* amorphous Al2O3 with 7.2 OH per nm², Mo(C6H6)2 adsorbed on a full inhibitor layer of (dimethylamino)trimethylsilane (bound by SiMe3(NMe2) + H* → SiC3H9* + C2H7N; 2.7 per nm²), 1.11 nm² cell, gas at 10 Pa: transition-state theory on optB88-vdW//r2SCAN+rVV10 (remark: not checked against measurements; a structure isn't fully relaxed; one patch of a glass that a learned potential made; the slab has a lower form; with estimated vibrations) log10 θ_eq of the intact molecule at 250 °C, neglecting reactions -5.4
* clean Ru(0001) surface, bis(cyclopentadienyl)ruthenium adsorbed on a full inhibitor layer of acetylacetone (enol) (bound by Hacac → C5H7O2* + ½ H2; 2.5 per nm²), 1.57 nm² slab cell, gas phase at 10 Pa: transition-state theory on r2SCAN+rVV10 (remark: not checked against measurements; with estimated vibrations) log10 θ_eq of the intact molecule at 250 °C, neglecting reactions -5.3